Computed values

According to GGA-PBEsol, PPd4 [I41/a] has a lowest q = 0 optical phonon frequency ν_opt (minus sign if imaginary) of 81.46 cm-1. At the r2SCAN meta-GGA level, a neutral Ge vacancy (site 1 of 5) in Sn6Ge5Si [P3m1] (36-atom cell) shows an electronic DOS in a window of about ±0.4 eV centered on the Fermi energy of 0.207 states/eV per atom. At the optB88-vdW level, a neutral Cu vacancy in SrRuCuO5 [C2/c] (32-atom cell, from the pure elements) (remark: doubtful: it includes the strain energy of another functional's geometry) shows a ΔEf of 2.08 eV. At the HSE06 hybrid DFT level, the point defect Ti_Hf (next to 9 Au and 1 Pd) in Au3Hf2Pd [P4mm] (on 1 of 8 sublattice sites) shows an electronic DOS in a window of about ±0.4 eV centered on the Fermi energy of 0.224 states/eV per atom. At the r2SCAN+rVV10 level, Hf6N8NbZr [P3m1] (remark: doubtful: it includes the strain energy of another functional's geometry) shows a ΔEf of -1.94 eV atom⁻¹. At the SevenNet-l3i5 (machine-learned potential) level, the (11-20) surface of InAlO3 [R3c] (7.7 Å film) shows a surface energy per unit area of 1.17 J/m2. According to MACE-MPA-0 (machine-learned potential), Ru2Si2Zr [I4/mmm] has a Hill-averaged shear modulus GH of 76.30 GPa, a Young's modulus E in the Hill approximation of 202.6 GPa, a C11 of 286.4 GPa, a C12 of 141.2 GPa, a C13 of 145.2 GPa and a C33 of 333.4 GPa. According to vdW-DF2, Ba2CaO6Ru(110) [Fm-3m] (5.9 Å thin film) (remark: not the ground state) has an ionization energy of 3.83 eV. At the GGA-PBEsol level, Co4FeNi2 [Cm] shows an electronic DOS in a window of about ±0.4 eV centered on the Fermi energy of 1.226 states/eV per atom, a spin polarization near EF of -50.41 % and a maximum spin magnetic moment on a single atom of 2.200 μB. At the r2SCAN+D3(BJ) level, the point defect As_Sb (site 4 of 4) in Sb4Te3 [C2/m] (on 1 of 24 sublattice sites) shows an energy of substitution of 0.43 eV. According to WC, AsBa2GaP(100) [Pmmn] (4.3 Å thin film) (remark: doubtful: it includes the strain energy of another functional's geometry) has a surface energy per unit area of 0.61 J/m2. At the MS-B86bl level, LaYGaAl [F-43m] shows an electronic DOS in a window of about ±0.4 eV centered on the Fermi energy of 0.471 states/eV per atom. According to GGA-PBEsol, Co2EuSi2 [I4/mmm] has an electronic DOS in a window of about ±0.4 eV centered on the Fermi energy of 1.597 states/eV per atom, a spin polarization near EF of 65.87 %, a Hill-averaged shear modulus GH of 89.46 GPa, a Young's modulus E in the Hill approximation of 217.7 GPa, a C11 of 240.7 GPa and a C12 of 87.85 GPa. According to rev-vdW-DF2, B19 PtV(001) (9.5 Å thin film) has an electron work function of 5.31 eV. At the vdW-DF2 level, the point defect V_Ge^× in Al3Ge2La3Rh [P31m] (27-atom supercell) shows an electronic DOS in a window of about ±0.4 eV centered on the Fermi energy of 0.561 states/eV per atom. According to GGA-PBEsol, AgSbSn [Pbca] has a volume per atom of 24.5 Å^3/atom.